Calculated properties

transition-state theory on rev-vdW-DF2//r²SCAN+rVV10 predicts that (ethylcyclopentadienyl)(pyrrolyl)ruthenium adsorbed on a full inhibitor layer of bis(dimethylamino)dimethylsilane (bound by SiMe2(NMe2)2 + H* → SiC4H12N* + C2H7N; 2.1 per nm²), less one molecule per cell, on OH-terminated amorphous SiO2 (4.1 OH nm⁻²) (1.45 nm² periodic slab, gas held at 10 Pa) (remark: not checked against measurements; one patch of a glass that a learned potential made; the reference layer relaxed to a lower form; the slab has a lower form; with estimated vibrations) has a log₁₀ of the equilibrium fractional surface coverage of the undissociated molecule at 250 °C, reactions excluded of -5.1.
transition-state theory on rev-vdW-DF2//r²SCAN+rVV10 gives (cyclopentadienyl)tris(dimethylamido)hafnium adsorbed on a full inhibitor layer of 3-hexyne (bound by hexyne + H* → C6H11*; 2.5 per nm²) on OH-terminated amorphous HfO2 (6.7 OH nm⁻²) (1.19 nm² periodic slab, gas held at 10 Pa) (remark: not checked against measurements; one patch of a glass that a learned potential made; with estimated vibrations) a log₁₀ of the equilibrium fractional surface coverage of the undissociated molecule at 250 °C, reactions excluded of -9.5.
transition-state theory on rev-vdW-DF2//r²SCAN+rVV10 predicts that tetrakis(dimethylamido)hafnium adsorbed on a full inhibitor layer of trimethoxy(propyl)silane (bound by Si(nPr)(OMe)3 → SiC6H15O3* + ½ H2; 1.9 per nm²), less one molecule per cell, on bare Ru(0001) (1.57 nm² cell, gas at 10 Pa) (remark: not checked against measurements; with estimated vibrations) has a log₁₀ of the equilibrium fractional surface coverage of the undissociated molecule at 250 °C, reactions excluded of -5.0.
transition-state theory on rev-vdW-DF2//r²SCAN+rVV10 gives RuO4 adsorbed on a full inhibitor layer of acetic acid (bound by AcOH + NH2* → C2H3O2* + NH3; 4.3 per nm²), less one molecule per cell, on amorphous Si3N4 surface with 4.3 NH2 nm⁻² and 4.3 NH nm⁻² (1.16 nm² periodic slab, gas held at 10 Pa) (remark: not checked against measurements; one patch of a glass that a learned potential made; the slab has a lower form; with estimated vibrations) a log₁₀ of the equilibrium fractional surface coverage of the undissociated molecule at 250 °C, reactions excluded of -6.8.
transition-state theory on rev-vdW-DF2//r²SCAN+rVV10 gives HfCl4 adsorbed on a full inhibitor layer of dichlorodimethylsilane (bound by SiMe2Cl2 → SiC2H6* + 2 Cl*; 2.0 per nm²), less one molecule per cell, on bare tungsten(110) (1.48 nm² periodic slab, gas held at 10 Pa) (remark: not checked against measurements; the inhibitors move aside, over an unknown barrier; with estimated vibrations) a log₁₀ of the equilibrium fractional surface coverage of the undissociated molecule at 250 °C, reactions excluded of 0.0.
transition-state theory on rev-vdW-DF2//r²SCAN+rVV10 predicts that MoO2Cl2 adsorbed on a full inhibitor layer of pivalic acid (bound by tBuCOOH + OH* → C5H9O2* + H2O; 3.6 per nm²), less one molecule per cell, on OH-terminated amorphous Al2O3 (7.2 OH nm⁻²) (1.11 nm² periodic slab, gas held at 10 Pa) (remark: not checked against measurements; one patch of a glass that a learned potential made; the slab has a lower form; with estimated vibrations) has a log₁₀ of the equilibrium fractional surface coverage of the undissociated molecule at 400 °C, reactions excluded of -7.4.
transition-state theory on rev-vdW-DF2//r²SCAN+rVV10 gives isopropoxodimethylaluminium adsorbed on a full inhibitor layer of acetic acid (bound by AcOH → C2H3O2* + ½ H2; 6.7 per nm²), less one molecule per cell, on bare Cu(111) (1.48 nm² cell, gas at 10 Pa) (remark: not checked against measurements; with estimated vibrations) a log₁₀ of the equilibrium fractional surface coverage of the undissociated molecule at 250 °C, reactions excluded of -5.2.
transition-state theory on optB88-vdW//r²SCAN+rVV10 gives tricarbonyl(trimethylenemethane)ruthenium adsorbed on a full inhibitor layer of bis(dimethylamino)dimethylsilane (bound by SiMe2(NMe2)2 → SiC4H12N* + C2H6N*; 1.3 per nm²), less one molecule per cell, on bare C54-TiSi2(001) slab (1.57 nm² periodic slab, gas held at 10 Pa) (remark: not checked against measurements; the slab has a lower form; with estimated vibrations) a log₁₀ of the equilibrium fractional surface coverage of the undissociated molecule at 250 °C, reactions excluded of 0.0.